Simulation summary

| Crystal | System | Theory | Remark | Result |
|---|---|---|---|---|
| the gas-phase protolysis WF6 + CH3CH(CH3)OH → W(CH3CH(CH3)O)F5 + HF | - | ωB97M-V//ωB97X-D3(BJ) | this method missed its lab check on activation energies | enthalpy barrier at 298 K with respect to the free reactants on the singlet potential energy surface 47.6 kJ mol⁻¹ |
| Ni(CH₃N(CH₂)CH₂CH(CH₃)O)(dmap) + H₂ product channel of the gas-phase Ni(dmap)2 + H reaction | dmap: 1-dimethylamino-2-propoxide | ωB97M-V//ωB97X-D3(BJ) | this method missed its lab check on activation energies; spin-contaminated | 298 K activation enthalpy for the doublet channel measured from the separated-reactant asymptote 29.1 kJ mol⁻¹ |
| gas-phase reaction MoCl4 + SiH4 → MoHCl3 + SiH3Cl | - | PBE0-D3(BJ) | not checked against measurements; oxidative addition wasn't searched | enthalpy of activation at 298 K (one step, relative to separated reactants) 85.8 kJ mol⁻¹; activation entropy at 298 K and 1 bar for a single step, relative to separated reactants -131 J/(mol K) |
| the gas-phase ligand exchange SiH3N(CH3)2 + Al(CH3)3 → SiH3CH3 + Al(N(CH3)2)(CH3)2 | - | PBE0-D3(BJ)//ωB97X-D3(BJ) | not checked against measurements | enthalpy barrier at 298 K with respect to the free reactants on the singlet potential energy surface -2.7 kJ mol⁻¹ |
| gas-phase reaction RuI3 + NH3 → RuI2(NH2) + HI | - | ωB97M(2)//PBE0-D3(BJ) | not checked against measurements; the products need a change of spin; the barrier from the reactants' complex may be much higher | enthalpy of activation at 298 K (one step, relative to separated reactants) 83.2 kJ mol⁻¹ |
| the gas-phase abstraction Al(CH3)3 + CH3 → Al(CH2)(CH3)2 + CH4 | - | ωB97M-V//ωB97X-D3(BJ) | this method missed its lab check on activation energies | 298 K activation enthalpy for the doublet channel measured from the separated-reactant asymptote 46.2 kJ mol⁻¹ |
| gas-phase reaction InMe2(NHEt) → InHMe2 + HN=CHMe | - | PBE0-D3(BJ) | not checked against measurements | enthalpy of activation, ΔH‡, at T = 298 K for one step 124.0 kJ mol⁻¹; one-step entropy change on activation at 298 K and 1 bar -17 J/(mol K) |
| gas-phase reaction ZrI4 + H2O → ZrI3(OH) + HI | - | ωB97M(2)//PBE0-D3(BJ) | not checked against measurements; the barrier from the reactants' complex may be much higher | enthalpy of activation at 298 K (one step, relative to separated reactants) 29.9 kJ mol⁻¹ |
| the gas-phase reaction SbH2(iBu) → SbH + isobutane | - | CCSD(T)//PBE0-D3(BJ) | not checked against measurements; the products need a change of spin | enthalpy of activation, ΔH‡, at T = 298 K for one step 176.0 kJ mol⁻¹ |
| MoO₂Br₂ + HCl → MoO₂BrCl + HBr (gas-phase protonolysis) | - | PW6B95-D3(BJ)//ωB97X-D3(BJ) | the same calculation in ωB97M-V missed its lab check on activation energies | enthalpy barrier at 298 K with respect to the free reactants on the singlet potential energy surface 54.7 kJ mol⁻¹ |
| the gas-phase reaction Te(OMe)2 → TeH(OMe) + HCHO | - | ωB97M(2)//PBE0-D3(BJ) | not checked against measurements | enthalpy of activation, ΔH‡, at T = 298 K for one step 191.0 kJ mol⁻¹ |
| gas-phase reaction AsMe3 + NH3 → AsMe2(NH2) + CH4 | - | r2SCAN-D4//PBE0-D3(BJ) | not checked against measurements; the barrier from the reactants' complex may be much higher | enthalpy of activation at 298 K (one step, relative to separated reactants) 239.8 kJ mol⁻¹ |